{"compound": "Ba2TeSe", "space_group": "P4/mmm", "method": "WC", "remark": "doubtful: it includes the strain energy of another functional's geometry", "mixing enthalpy with respect to Pm-3m BaTe and Pm-3m BaSe [meV per atom]": 33.73}